{"formula": "orthorhombic SrAg3", "sg": "No. 59", "xc": "DFT-LDA", "formation energy from the elements [eV atom⁻¹]": -0.15}
{"formula": "C6H4Te4", "sg": "P21/c", "xc": "r2SCAN+D3(BJ)", "formation energy from the elements [eV atom⁻¹]": 0.45}
{"formula": "monoclinic Ru7Ga3", "sg": "No. 12", "xc": "HSE06 hybrid DFT", "formation energy from the elements [eV atom⁻¹]": -0.09}
{"formula": "trigonal In2GeSTe2", "sg": "No. 156", "xc": "r2SCAN+SOC", "remark": "doubtful: it includes the strain energy of another functional's geometry", "formation energy from the elements [eV atom⁻¹]": -0.27}